Simulation summary

crystal	symmetry	theory	result
cubic AuLaSrGe	No. 216	r2SCAN	Fermi-level DOS projected onto Sr 4d orbitals (per eV per Sr atom) 0.030; Fermi-level DOS projected onto La 5d orbitals (per eV per La atom) 0.058; Fermi-level DOS projected onto La 4f orbitals (per eV per La atom) 0.023; Fermi-level DOS projected onto Au 5d orbitals (per eV per Au atom) 0.004; Fermi-level DOS projected onto Ge 4s orbitals (per eV per Ge atom) 0.010; Fermi-level DOS projected onto Ge 4p orbitals (per eV per Ge atom) 0.060
spinel magnesium scandium sulfide	-	r2SCAN	elastic constant C11 100 GPa; elastic constant C12 63.2 GPa; elastic constant C44 39.6 GPa
tetragonal InAuRa2O4	No. 123	r2SCAN shifted to the HSE06 gap	direct-transition absorption onset at α = 1 × 10⁴ cm⁻¹ 3.61 eV; calculated absorption threshold measured from the band-gap energy 0.97 eV; direct-transition absorption onset at α = 10 × 10⁴ cm⁻¹ 4.39 eV; coefficient of direct absorption for 589 nm light 0.00 per μm; ideal solar cell efficiency for a 0.5 μm thick absorber with direct absorption only 1.2 %
C10H10O4	P-1	r2SCAN+rVV10	minimum carbon–hydrogen bond distance d_min 1.08 Å; minimum carbon–oxygen bond distance d_min 1.22 Å; closest C–C contact distance 1.39 Å
triclinic TcCsH2Br8	No. 2	r2SCAN+rVV10 shifted to the HSE06 gap	long-wavelength refractive index 2.30; ε_inf 5.30; refractive index n (λ = 589 nm) 2.39; birefringence Δn at long wavelengths 0.419; optical anisotropy Δn (589 nm) 0.544; direct-transition absorption onset at α = 1 × 10⁴ cm⁻¹ 1.00 eV
MgAg9Al2	P4/mmm	r2SCAN	real permittivity ε′ at 633 nm -14; optical dielectric constant (imaginary part, 633 nm) 6.9
LuPb2	I4/mmm	r2SCAN	Drude plasma energy ħΩ_p 6.95 eV; root-mean-square Fermi velocity 7.78 ×10⁵ m/s; λ × ρ_0 8.27 ×10⁻¹⁶ Ω m²; min. plasma freq. 6.25 eV; highest plasma frequency ω_p in any direction 7.27 eV; resistivity–mean free path product along the best axis 7.64 ×10⁻¹⁶ Ω m²
tetragonal BiAg4Ba2As3	No. 115	HSE06	calculated energy gap including spin-orbit interaction 0.00 eV
Ag5BiS4	Pmmn	r2SCAN	calculated lowest direct bandgap including spin-orbit interaction 0.46 eV
tetragonal ZnAuPt4	No. 123	r2SCAN	ρλ product along the least favorable axis 13.6 ×10⁻¹⁶ Ω m²
trigonal IrSnAlO6	No. 163	r2SCAN	Néel transition temperature 311 K; magnetic transition temperature (MFA) 411 K; Θ_CW 215 K; energy span of the magnon dispersion 162 meV; speed of the fastest magnons 27 km/s; minimum spin-wave velocity 20 km/s
rhombohedral Ir7La3Ge2	No. 166	r2SCAN	EFG V_zz (Ge) -7.80 ×10²¹ V/m²; η_Q(Ge) 0.00; magnitude of e²qQ/h at the Ge site 36.9 MHz; highest Ge NQR frequency 6.16 MHz